DFT results

According to MACE-MPA-0 (machine-learned potential), tetragonal V2MoAu intermetallic (space group #129) has an elastic constant C44 of 44.04 GPa, a Poisson's ratio (Hill average) of 0.376, a longitudinal speed of sound in a polycrystal of 5.064 km/s, a transverse speed of sound in a polycrystal of 2.258 km/s and an elastic Debye temperature of 306.7 K.
At the MACE-MPA-0 (machine-learned potential) level, rhombohedral Ru2CoAl4 intermetallic (space group #166) shows an elastic constant C44 of 46.40 GPa, a Poisson's ratio (Hill average) of 0.322, a longitudinal speed of sound in a polycrystal of 6.335 km/s, a transverse speed of sound in a polycrystal of 3.246 km/s and an elastic Debye temperature of 445.1 K.
According to MACE-MPA-0 (machine-learned potential), RuPdNi2Ge2 (space group P4mm) has an elastic constant C44 of 49.29 GPa and a Poisson's ratio (Hill average) of 0.375.
At the MACE-MPA-0 (machine-learned potential) level, tetragonal TiV2Cr intermetallic (space group #123) (remark: doubtful: the cell is unstable against strain in DFT) shows an elastic constant C44 of 16.60 GPa, a Poisson's ratio (Hill average) of 0.388, a longitudinal speed of sound in a polycrystal of 5.499 km/s, a transverse speed of sound in a polycrystal of 2.356 km/s and an elastic Debye temperature of 331.4 K.
According to PET-OMAD-S (machine-learned potential), tetragonal ordered In0.75Al0.25As (space group #121) has an elastic constant C44 of 35.39 GPa, a Poisson's ratio (Hill average) of 0.297, a Vickers hardness (empirical estimate) of 3.991 GPa, a longitudinal speed of sound in a polycrystal of 4.195 km/s, a transverse speed of sound in a polycrystal of 2.254 km/s and an elastic Debye temperature of 250.5 K.
According to MACE-MPA-0 (machine-learned potential), CsInSe2 (space group I-4m2) has an elastic constant C44 of 12.58 GPa, a Poisson's ratio (Hill average) of 0.293, a longitudinal speed of sound in a polycrystal of 2.823 km/s, a transverse speed of sound in a polycrystal of 1.526 km/s and an elastic Debye temperature of 155.5 K.
At the PET-OMat-S (machine-learned potential) level, rhombohedral Sr2AuAl intermetallic (space group #160) shows an elastic constant C44 of 6.42 GPa, a Poisson's ratio (Hill average) of 0.303, a longitudinal speed of sound in a polycrystal of 2.574 km/s, a transverse speed of sound in a polycrystal of 1.368 km/s and an elastic Debye temperature of 138.2 K.
According to PET-MAD-S 1.6 (machine-learned potential), trigonal ordered PbGe0.5Si4.5 (space group #156) has an elastic constant C44 of 31.11 GPa, a Poisson's ratio (Hill average) of 0.271, a longitudinal speed of sound in a polycrystal of 5.205 km/s, a transverse speed of sound in a polycrystal of 2.920 km/s and an elastic Debye temperature of 338.5 K.
According to GGA-PBEsol, cubic Sr3AsCl3 (space group #221) has an elastic constant C44 of 15.27 GPa, a Poisson's ratio (Hill average) of 0.238, a longitudinal speed of sound in a polycrystal of 4.384 km/s, a transverse speed of sound in a polycrystal of 2.572 km/s and an elastic Debye temperature of 269.5 K.
According to SevenNet-l3i5 (machine-learned potential), rhombohedral Cs2H6GeO6 (space group #148) (remark: doubtful: it relaxed to a cell whose proportions differ from the given one's by over 8%) has an elastic constant C44 of 3.97 GPa, a Poisson's ratio (Hill average) of 0.341, a longitudinal speed of sound in a polycrystal of 2.438 km/s, a transverse speed of sound in a polycrystal of 1.198 km/s and an elastic Debye temperature of 169.2 K.
At the MACE-MPA-0 (machine-learned potential) level, Sc3Rh2Zn (space group P4/mmm) shows an elastic constant C44 of 47.88 GPa, a Poisson's ratio (Hill average) of 0.301, a longitudinal speed of sound in a polycrystal of 4.912 km/s, a transverse speed of sound in a polycrystal of 2.621 km/s and an elastic Debye temperature of 336.3 K.
According to PET-OMat-S (machine-learned potential), hexagonal HfNbCSb (space group #186) has an elastic constant C44 of 102.9 GPa, a Poisson's ratio (Hill average) of 0.293, a longitudinal speed of sound in a polycrystal of 5.011 km/s, a transverse speed of sound in a polycrystal of 2.711 km/s and an elastic Debye temperature of 351.9 K.
According to PET-OMat-S (machine-learned potential), tetragonal NiCuZnAl intermetallic (space group #99) has an elastic constant C44 of 97.18 GPa and a Poisson's ratio (Hill average) of 0.336.
According to SevenNet-0 (machine-learned potential), tetragonal NbNi2In intermetallic (space group #123) has an elastic constant C44 of 36.01 GPa and a Poisson's ratio (Hill average) of 0.422.
At the PET-OMat-S (machine-learned potential) level, ScGaAl2N4 (space group P3m1) shows an elastic constant C44 of 68.06 GPa, a Poisson's ratio (Hill average) of 0.283, a longitudinal speed of sound in a polycrystal of 8.401 km/s, a transverse speed of sound in a polycrystal of 4.621 km/s and an elastic Debye temperature of 671.9 K.
At the PET-OMat-S (machine-learned potential) level, rhombohedral lithium magnesium zinc nitride Li2MgZnN2 (space group #160) shows an elastic constant C44 of 97.26 GPa, a Poisson's ratio (Hill average) of 0.199, a longitudinal speed of sound in a polycrystal of 7.698 km/s, a transverse speed of sound in a polycrystal of 4.718 km/s and an elastic Debye temperature of 715.0 K.